Simulation summary

r2SCAN with a full core hole predicts that an O atom (neighbours In at 2.13 Å (which has 6 O), In at 2.25 Å (5 O), In at 2.28 Å (6 O), In at 2.30 Å (6 O)) in amorphous oxide with a metal composition of In:Ga:Zn = 5:1:3 (melt-quench model no. 2, without defects, 1 eV smearing, energy calibration from the experimental ZnO peak position) (remark: not checked against measurements; a learned potential made the glass) has an O K-edge XAS peak cross-section (1st of 4 peaks) of 1.06 Mb, a cross section at the 2nd of 4 maxima in the O K-edge NEXAFS of 0.83 Mb, a peak absorption cross section σ_peak at the oxygen K edge (3rd peak out of 4) of 0.79 Mb and an O K-edge XAS peak cross-section (peak 4 of 4) of 0.45 Mb.
ωB97M-V//ωB97X-D3(BJ) predicts that the gas-phase dissociative ionization e⁻ + EtSH → C2H5 + SH⁺ + 2 e⁻ (parent molecule: ethanethiol) (remark: not checked against measurements) has a 0 K thermochemical threshold energy of 13.52 eV.
a mean-field microkinetic model on rev-vdW-DF2 (worse than guessing on published processes) gives the Rh(acac)(cod)/SiH4 thermal ALD process for Rh on Rh(111) (doses: 10 Pa for 2 s then 100 Pa for 10 s, with 5 s purges, acac: acetylacetonate, cod: 1,5-cyclooctadiene) (remark: this model missed its lab check; the model has no sink for the precursor's carbon, so any that stays limits growth; no growth of Rh, with solid Si favoured; that may be false, as this functional puts deposition too far uphill) a net number of Rh atoms deposited per unit area per cycle at 100 °C of 0.00 atoms/nm², a net number of Rh atoms deposited per unit area per cycle at 200 °C of 0.00 atoms/nm², a net number of Rh atoms deposited per unit area per cycle at 300 °C of 0.00 atoms/nm² and a net number of Rh atoms deposited per unit area per cycle at 400 °C of 0.00 atoms/nm².
DFT-r2SCAN predicts that fcc Cu Σ3(112)[1-10] symmetrical tilt grain boundary with F solute (1 solute atom per 0.63 nm²) (remark: only its sign was checked against measurements) has a ΔW_sep per solute atom (Rice-Wang), as-cleaved solute site, negative for embrittlement of -1.68 eV and a work of separation with solute minus that without, per area (solute not moved to another surface site after cleavage) of -0.43 J m-2.
DFT-r2SCAN predicts that LuCu2 in Imma, no. 74 (relaxed using the r2SCAN functional, a the shortest axis and c the longest) has a ballistic conductance per unit area across the (111) plane of 0.715 ×10¹⁵ S/m².
DD-r2SCAN predicts that an O-site vacancy in rutile tin dioxide in P42/mnm, no. 136 (ground-state structure at each charge state q) (remark: not checked against measurements) has a lowest eigenvalue of the elastic dipole tensor in charge state 0 (positive for lattice expansion) of -5.0 eV, a median of the three elastic dipole tensor eigenvalues for the defect with charge 0 (positive when the crystal tends to expand) of -1.5 eV and an elastic dipole tensor, max. principal value (q = 0, > 0 for expansion) of 4.0 eV.
r2SCAN on r2SCAN+rVV10 geometries gives a surface N atom (bonded to 3 Si; 1.7 Å below the surface's top heavy atom; N-Si 1.73 Å; one of 3 alike) of bare (0001)-oriented β-Si3N4 surface (remark: the surface is metastable, as it has a lower form) a Q_Bader of N (ground state) of -2.29 e and a Bader charge of N with the core hole (hole charge included) of -1.71 e.
r2SCAN+rVV10 predicts that pseudomorphic Au/Ag(110) (1 atomic layer) has a Φ of 4.94 eV, a min. distance, first deposited layer to substrate silver atoms of 2.82 Å, a Bader charge per atom in the first layer of -0.22 e, a surface-layer spin moment per atom, magnitude, from Hirshfeld analysis of 0.00 Bohr magnetons and a top-layer ε_d relative to E_F of -3.58 eV.